DFT results

Ca4BiTe2Br (space group Cmme) by r2SCAN (remark: doubtful) -> mean electron mass 0.34 m_e
BaHfAs2O8 (space group P-3m1), constrained to the BaHfV2O8 lattice by DD-r2SCANH -> calculated smallest direct gap 7.039 eV
Pt3Al (space group Pm-3m), +0.8% biaxial strain in the (110) plane by HSE06 -> volume 14.7 Å³/atom
Cd2SiGeO6 (space group R3) by HSE06 -> volume 10.9 Å³/atom